First-principles data

[r²SCAN] the fcc Ir(111) / 6.9 O atoms per nm² / fcc Ir(111) junction, listed from the bottom up, close-packed rows parallel, the two leads aligned (remark: an idealized interface): net Bader charge per area of the O = -5.8 e/nm²
[r²SCAN] junction of two bcc Mo(110) electrodes separated by O at 3.6 atoms per nm², written bottom/top, parallel close-packed rows (remark: an idealized interface): net Bader charge per area of the O = -4.3 e/nm²